First-principles data

Task: estimate the GFN1-xTB (tight binding) result for trigonal PtS2 [P-3m1, No. 164] (uniaxial [11-20] strain of -1.5%, laterally clamped).
Answer: elastic strain energy -56.60 meV/atom and applied uniaxial stress (σ > 0 for tension) 1.774 GPa

Q: What does SevenNet-l3i5 (machine-learned potential) give for orthorhombic KAg2Cl3 [Immm, No. 71]?
A: The average volume per atom is 25.1 Å³ per atom.